DFT (r2SCAN) predicts that Sm3ReO7 in Amm2 has a rms displacement at 298 K (Sm, a) of 0.067 Å, a rms displacement at 298 K (Sm, b) of 0.067 Å, a rms displacement at 298 K (Sm, c) of 0.085 Å, a rms displacement at 298 K (Re, a) of 0.049 Å, a rms displacement at 298 K (Re, b) of 0.057 Å and a rms displacement at 298 K (Re, c) of 0.072 Å. HSE06 with spin–orbit coupling gives Bi2Te3-type In2Te3 in R-3m a undoped conductivity over relaxation time (a, 300 K) of 84 ×10¹⁸ per Ω m s, a undoped conductivity over relaxation time (a, 600 K) of 86 ×10¹⁸ per Ω m s, a undoped conductivity over relaxation time (a, 900 K) of 91 ×10¹⁸ per Ω m s, a undoped conductivity over relaxation time (c, 300 K) of 170 ×10¹⁸ per Ω m s, a undoped conductivity over relaxation time (c, 600 K) of 170 ×10¹⁸ per Ω m s and a undoped conductivity over relaxation time (c, 900 K) of 160 ×10¹⁸ per Ω m s.